Q: What does B2GP-PLYP-D3(BJ)//ωB97X-D3(BJ) give for gaseous Mo(NtBu)(NH2)⁻ (triplet, anion of: amido(tert-butylimido)molybdenum) (remark: the singlet is spin-contaminated, so the true gap is probably about twice this; spin-contaminated)?
A: The electronic energy of the singlet relative to the triplet is 0.22 eV.

Q: What does B2GP-PLYP-D3(BJ)//ωB97X-D3(BJ) give for gaseous RuF2(NH2)⁻ (triplet, anion of: amidodifluororuthenium) (remark: the singlet is spin-contaminated, so the true gap is probably about twice this)?
A: The electronic energy of the singlet relative to the triplet is 0.45 eV.

Task: estimate the r2SCAN-D4//ωB97X-D3(BJ) result for gaseous SiBr⁻ (triplet, anion of: bromosilylidyne radical) (remark: the singlet is spin-contaminated, so the true gap is probably about twice this).
Answer: electronic energy of the singlet relative to the triplet 0.18 eV

Q: What does B2GP-PLYP-D3(BJ)//ωB97X-D3(BJ) give for gaseous MoF2(OH)⁺ (triplet, cation of: difluoro(hydroxo)molybdenum) (remark: the singlet is spin-contaminated, so the true gap is probably about twice this)?
A: The electronic energy of the singlet relative to the triplet is 0.31 eV.

Q: What does r2SCAN-D4//ωB97X-D3(BJ) give for gaseous TiMeF2⁻ (triplet, anion of: difluoro(methyl)titanium) (remark: the singlet is spin-contaminated, so the true gap may differ much; a ground state's spin is unsure)?
A: The electronic energy of the singlet relative to the triplet is 0.01 eV.

Task: estimate the r2SCAN-D4//ωB97X-D3(BJ) result for gaseous Sn(iPr)⁻ (triplet, anion of: isopropyltin) (remark: the singlet is spin-contaminated, so the true gap is probably about twice this).
Answer: electronic energy of the singlet relative to the triplet 0.19 eV

Task: estimate the ωB97M-V//ωB97X-D3(BJ) result for gaseous HfEt⁻ (triplet, anion of: ethylhafnium) (remark: the singlet is spin-contaminated, so the true gap is probably about twice this; more diffuse functions might bind the anion more; the ion is at best metastable).
Answer: electronic energy of the singlet relative to the triplet 0.15 eV

Q: What does PBE0-D3(BJ)//ωB97X-D3(BJ) give for gaseous MoCl4(NCMe)2 (name: bis(acetonitrile)tetrachloromolybdenum) (remark: the singlet is spin-contaminated, so the true gap is probably about twice this)?
A: The electronic energy of the singlet relative to the triplet is 0.31 eV.

Task: estimate the r2SCAN-D4//ωB97X-D3(BJ) result for gaseous ZrH⁺ (triplet, cation of: zirconium monohydride) (remark: the singlet is spin-contaminated, so the true gap is probably about twice this).
Answer: electronic energy of the singlet relative to the triplet 0.21 eV

Q: What does r2SCAN-D4//ωB97X-D3(BJ) give for gaseous WCl2(NH2)⁻ (triplet, anion of: amidodichlorotungsten) (remark: the singlet is spin-contaminated, so the true gap is probably about twice this; a ground state's spin is unsure)?
A: The electronic energy of the singlet relative to the triplet is 0.26 eV.

Task: estimate the r2SCAN-D4//ωB97X-D3(BJ) result for gaseous PtF3⁺ (triplet, cation of: platinum trifluoride) (remark: a ground state's spin is unsure).
Answer: electronic energy of the singlet relative to the triplet 0.16 eV

Q: What does ωB97M-V//ωB97X-D3(BJ) give for gaseous NiI⁺ (triplet, cation of: nickel monoiodide) (remark: the singlet is spin-contaminated, so the true gap is probably about twice this; a ground state's spin is unsure)?
A: The electronic energy of the singlet relative to the triplet is 0.21 eV.

Task: estimate the B2GP-PLYP-D3(BJ)//ωB97X-D3(BJ) result for gaseous Si(NiPr2)⁻ (triplet, anion of: (diisopropylamido)silicon) (remark: the singlet is spin-contaminated, so the true gap may differ much; a ground state's spin is unsure; more diffuse functions might bind the anion more).
Answer: electronic energy of the singlet relative to the triplet 0.06 eV

Task: estimate the B2GP-PLYP-D3(BJ)//ωB97X-D3(BJ) result for gaseous MoOCl(OtBu) (name: (tert-butoxo)chlorooxomolybdenum) (remark: the singlet is spin-contaminated, so the true gap may differ much).
Answer: electronic energy of the singlet relative to the triplet 0.19 eV

Q: What does r2SCAN-D4//ωB97X-D3(BJ) give for gaseous Te(OMe)⁺ (triplet, cation of: methoxotellurium) (remark: the singlet is spin-contaminated, so the true gap is probably about twice this)?
A: The electronic energy of the singlet relative to the triplet is 0.27 eV.

Task: estimate the r2SCAN-D4//ωB97X-D3(BJ) result for gaseous HfF⁻ (triplet, anion of: hafnium monofluoride) (remark: the singlet is spin-contaminated, so the true gap is probably about twice this; more diffuse functions might bind the anion more; the ion is at best metastable).
Answer: electronic energy of the singlet relative to the triplet 0.06 eV